First-principles data

Within GGA-PBEsol, Cu7VGe2 (I4/mmm) (constrained to the VPt7Ge2 lattice) is found to have a calculated band gap of 0.0 eV.
Within HSE, Al4InNP4 (R3m) is found to have a calculated band gap of 0.5 eV.
Zr4ZnC2Bi (P-6m2) was studied in LDA, where its calculated band gap equals 0.0 eV.
Within HSE, PbGe2SeTe2 (I4/mmm) is found to have a calculated band gap of 0.8 eV.
Within PBEsol+U+SOC, Co2CaGe2 (I4/mmm) (constrained to the GdCo2Ge2 lattice) is found to have a calculated band gap of 0.0 eV.
AlGa2N2As (P3m1) (constrained to the Ga2AlN2P lattice) was studied in HSE, where its calculated band gap equals 0.0 eV.
Within HSE, MnSrP (P4/nmm) (pressurized to 4.5 GPa) (remark: doubtful: the cell isn't fully relaxed) is found to have a calculated band gap of 0.0 eV.
Within GW (G0W0 from HSE06), Mg2Zn2SSe3 (P3m1) is found to have a calculated band gap of 3.6 eV.
Within r²SCAN, HgZnSi2P4 (I-4) is found to have a calculated band gap of 1.8 eV.
MoWO6 (P4/mmm) (pressurized to 5 GPa) was studied in r²SCAN, where its calculated band gap equals 0.2 eV.
Within HSE06+D3, C7H5NO5 (P-1) (+1.6% biaxial strain in the (100) plane) is found to have a calculated band gap of 3.6 eV.
GaFeMnNb (P-43m) (constrained to the VMnFeGa lattice) was studied in GGA-PBEsol, where its calculated band gap equals 0.0 eV.
TiNb2Ge2 (P4/mbm) was studied in MS-B86bl, where its calculated band gap equals 0.0 eV.
BiAlTe (Pnma) was studied in B3PW91, where its calculated band gap equals 2.0 eV.
Ti2TaS2Se4 (Cm) ((001) biaxial strain, ε = -1%) was studied in HSE06+D3(BJ), where its calculated band gap equals 0.0 eV.
Within HSE, AuCuRb2Cl2Br4 (I4/mmm) (pressurized to 1 GPa) (remark: doubtful: two programs disagree under PBEsol) is found to have a calculated band gap of 1.0 eV.